CaBi2SnO6 (R-3), -1.5% biaxial strain in the (0001) plane
functional: AM05
remark: doubtful
harmonic mean of the directional hole effective masses: 5.138 m0

ZrTiCa2O6 (P4/mmm), at 4 GPa
functional: PBEsol
remark: doubtful
harmonic mean of the directional hole effective masses: 1.262 m0

Ti2HfSiO8 (Pmmm), at 2.5 GPa
functional: r2SCAN
harmonic mean of the directional hole effective masses: 2.238 m0

ordered AlSe0.75S0.25 (P3m1)
functional: PBE+D3
harmonic mean of the directional hole effective masses: 0.509 m0

γ-magnesium hydride (Pbcn)
functional: vdW-DF-cx
harmonic mean of the directional hole effective masses: 1.201 m0

Sc3InN4 (R-3m), +2.4% uniaxial strain along [1-100]
functional: PBEsol
harmonic mean of the directional hole effective masses: 0.393 m0

Ge4SSe2Te (Pm), +2% biaxial strain in the (001) plane, other dimensions held
functional: r2SCAN
harmonic mean of the directional hole effective masses: 0.758 m0

rutile germanium dioxide (P42/mnm), -1% uniaxial strain along [001]
functional: LDA
harmonic mean of the directional hole effective masses: 1.264 m0
strain energy per atom: 1.379 meV atom⁻¹
uniaxial stress (+ tensile, − compressive): -4.551 GPa

W4S7Se (P3m1), -2% uniaxial strain along [11-20]
functional: GFN1-xTB (tight binding)
remark: doubtful: it relaxed to a cell whose proportions differ from the given one's by over 8%
harmonic mean of the directional hole effective masses: 0.801 m0
strain energy per atom: 4.463 meV atom⁻¹
uniaxial stress (+ tensile, − compressive): -4.260 GPa

AlGa2InO6 (Cm), +2% uniaxial strain along [010]
functional: LDA
remark: doubtful
harmonic mean of the directional hole effective masses: 2.992 m0

ordered Sn0.0625Ge0.3125Si0.625 (P1)
functional: PBEsol
harmonic mean of the directional hole effective masses: 0.169 m0

TiSi2O6 (C2), +0.5% biaxial strain in the (100) plane
functional: PBE
remark: doubtful
harmonic mean of the directional hole effective masses: 2.992 m0

Ga5P2As2Sb (Cm), +1% biaxial strain in the (001) plane
functional: PBEsol
harmonic mean of the directional hole effective masses: 0.093 m0
strain energy per atom: 1.704 meV atom⁻¹
⟨σ_∥⟩ (tension positive): 1.299 GPa

Sn3N4 (tin nitride) (I-43d)
functional: GLLB-SC
remark: doubtful
harmonic mean of the directional hole effective masses: 0.950 m0

In2AlGaO6 (R3)
functional: RPBE
harmonic mean of the directional hole effective masses: 1.749 m0

MgZrO3 (magnesium zirconate) (Cm), -3.6% biaxial strain in the (001) plane, other dimensions held
functional: r2SCAN
harmonic mean of the directional hole effective masses: 1.580 m0
strain energy per atom: 39.99 meV atom⁻¹
⟨σ_∥⟩ (tension positive): -15.05 GPa

Sn4ZnCdO10 (Amm2)
functional: PBEsol+U
remark: doubtful
harmonic mean of the directional hole effective masses: 1.216 m0

demicheleite-(Br) (bismuth sulfobromide) (Pnma), +1.5% biaxial strain in the (100) plane
functional: PBE+D3
remark: doubtful
harmonic mean of the directional hole effective masses: 0.974 m0

SiC (P3m1)
functional: r2SCAN
harmonic mean of the directional hole effective masses: 0.531 m0
lab value: SiC (α, P63mc): hole mass = 1 m_e (weighted average)

Al2YLaO6 (P-3m1)
functional: PBEsol
harmonic mean of the directional hole effective masses: 1.686 m0

SrNa4Se2F2 (P4/mmm)
functional: LDA
remark: doubtful
harmonic mean of the directional hole effective masses: 1.329 m0

Ag2HOI (Pnma)
functional: PBEsol
harmonic mean of the directional hole effective masses: 1.452 m0

Co3LaB4O12 (R32)
functional: PBEsol
remark: doubtful
harmonic mean of the directional hole effective masses: 2.158 m0

K3SI (R3)
functional: WC
harmonic mean of the directional hole effective masses: 1.697 m0